First-principles data

compound  case  theory  remark  defect-induced band shift relative to the Fermi level in cation plane 7 [eV]  defect-induced band shift relative to the Fermi level in cation plane 8 [eV]
(001)-oriented polar orthorhombic Hf₀.₅Zr₀.₅O₂ (space group Pca2_1) between short-circuited titanium-terminated TiN(111) electrodes  8 cation planes thick, ordered alloy, rock-salt TiN strained to fit the film, abrupt single-domain model, polarization counted from cubic fluorite, polarized from bottom to top, with one added O atom between cation planes 6 and 7 from the bottom, one per 79 Å², neutral cell, planes counted from the interface that the polarization points away from  r²SCAN+rVV10  not checked against measurements; the film became distorted at an interface  -0.12  -0.03
Pca2_1 ZrO₂(001) ferroelectric capacitor with Co-terminated CoSi₂(001) electrodes under short-circuit boundary conditions  8 cation planes thick, fluorite-type CoSi2 strained to fit the film, abrupt single-domain model, polarization counted from cubic fluorite, polarized from bottom to top, with one O moved from the film's outermost layer into the electrode at the bottom interface, one per 53 Å², neutral cell, planes counted from the interface that the polarization points away from  r²SCAN+rVV10  not checked against measurements  -0.04  0.00